Simulation summary

crystal & case & functional & mean chromium–oxygen distance for inner-sphere water ligands [Å] & average number of solute–outer water hydrogen bonds with the solute as donor & average number of solute–outer water hydrogen bonds with the solute as acceptor \\
\hline
[Cr(H$_2$O)$_6$]2+ cation in aqueous media & six-coordinate octahedral, quintet spin state & B3LYP-D4/C-PCM with 12 explicit outer waters & 2.236 & 12 & 5.7 \\